DFT results

triclinic Ti₂ON₂ (#1) by DFT (r2SCAN) => theoretical smallest direct band-gap energy Eg,dir 1.34 eV
trigonal CsLiSnBr₆ (#149) by hybrid DFT (HSE06) => theoretical smallest direct band-gap energy Eg,dir 3.19 eV, theoretical band gap with SOC 3.02 eV, theoretical SOC-corrected minimum direct gap 3.02 eV
orthorhombic Ba₅Al₂Se₈ (#64) by hybrid DFT (HSE06) => theoretical smallest direct band-gap energy Eg,dir 3.16 eV, theoretical band gap with SOC 3.11 eV
orthorhombic LiBaSmS₃ (#62) by hybrid DFT (HSE06) (remark: 4f levels left out) => theoretical smallest direct band-gap energy Eg,dir 2.72 eV
monoclinic BaCuAsSe₃ (#11) by hybrid DFT (HSE06) => theoretical smallest direct band-gap energy Eg,dir 0.88 eV, theoretical band gap with SOC 0.77 eV, theoretical SOC-corrected minimum direct gap 0.84 eV
tetragonal Zn₄BeS₅ (#119) by GW (G0W0 from r²SCAN) => theoretical smallest direct band-gap energy Eg,dir 4.09 eV, quasiparticle weight at the valence band maximum 0.79, quasiparticle renormalization factor Z at the CBM 0.82, theoretical band gap with SOC 4.07 eV, theoretical SOC-corrected minimum direct gap 4.07 eV
Ca3Cu2Zn2P4 (P-3m1) by DFT (r2SCAN) => theoretical smallest direct band-gap energy Eg,dir 0.59 eV
PtSe2Cl2 (C2/m) by hybrid DFT (HSE06) => theoretical smallest direct band-gap energy Eg,dir 1.72 eV, theoretical band gap with SOC 1.54 eV, theoretical SOC-corrected minimum direct gap 1.70 eV
CsTaTeO6 (P312) by hybrid DFT (HSE06) => theoretical smallest direct band-gap energy Eg,dir 3.85 eV, theoretical band gap with SOC 3.84 eV, theoretical SOC-corrected minimum direct gap 3.84 eV
Ag3CuCl4 (I-42m) by hybrid DFT (HSE06) => theoretical smallest direct band-gap energy Eg,dir 2.09 eV, theoretical band gap with SOC 1.92 eV
tetragonal Cs₂CaYbAs₂ (#115) by hybrid DFT (HSE06) => theoretical smallest direct band-gap energy Eg,dir 1.64 eV, theoretical band gap with SOC 1.04 eV, theoretical SOC-corrected minimum direct gap 1.07 eV
RbLuO2 (R-3m) by GW (G0W0 from r²SCAN) => theoretical smallest direct band-gap energy Eg,dir 5.86 eV, quasiparticle weight at the valence band maximum 0.77, quasiparticle renormalization factor Z at the CBM 0.85, theoretical band gap with SOC 5.62 eV, theoretical SOC-corrected minimum direct gap 5.67 eV
trigonal Cs₃PbCd₂Br₉ (#164) by r²SCAN+rVV10 => theoretical smallest direct band-gap energy Eg,dir 2.55 eV, theoretical band gap with SOC 1.68 eV
RaSr5O6 (C2/m) by hybrid DFT (HSE06) => theoretical smallest direct band-gap energy Eg,dir 4.32 eV, theoretical band gap with SOC 4.19 eV, theoretical SOC-corrected minimum direct gap 4.22 eV
tetragonal Hf₃Ni₄Bi₂Sb₂ (#121) by hybrid DFT (HSE06) => theoretical smallest direct band-gap energy Eg,dir 1.22 eV, theoretical band gap with SOC 0.72 eV, theoretical SOC-corrected minimum direct gap 1.10 eV
triclinic Al₂P₄S₁₃ (#2) by hybrid DFT (HSE06) => theoretical smallest direct band-gap energy Eg,dir 3.42 eV, theoretical band gap with SOC 3.40 eV
orthorhombic Cs₂BrClF₈ (#71) by hybrid DFT (HSE06) => theoretical smallest direct band-gap energy Eg,dir 5.21 eV, theoretical band gap with SOC 5.21 eV
LiMnScCl6 (P-31c) by hybrid DFT (HSE06) => theoretical smallest direct band-gap energy Eg,dir 4.88 eV
tetragonal Li₂Sr₄Si₄ON₈ (#128) by hybrid DFT (HSE06) => theoretical smallest direct band-gap energy Eg,dir 3.66 eV, theoretical band gap with SOC 3.66 eV
monoclinic Na₂Sc₂ThTe₆ (#12) by hybrid DFT (HSE06) => theoretical smallest direct band-gap energy Eg,dir 2.17 eV, theoretical band gap with SOC 1.26 eV, theoretical SOC-corrected minimum direct gap 2.05 eV
C11H16N4O (P-1) by r²SCAN+rVV10 => theoretical smallest direct band-gap energy Eg,dir 3.94 eV
PdSi3P2 (P1) by hybrid DFT (HSE06) => theoretical smallest direct band-gap energy Eg,dir 1.04 eV, theoretical band gap with SOC 0.35 eV
Li2SrTiS4 (I-42m) by hybrid DFT (HSE06) => theoretical smallest direct band-gap energy Eg,dir 2.93 eV, theoretical band gap with SOC 2.93 eV
orthorhombic Cs₂SrCdSb₂ (#26) by hybrid DFT (HSE06) => theoretical smallest direct band-gap energy Eg,dir 0.93 eV, theoretical band gap with SOC 0.77 eV, theoretical SOC-corrected minimum direct gap 0.77 eV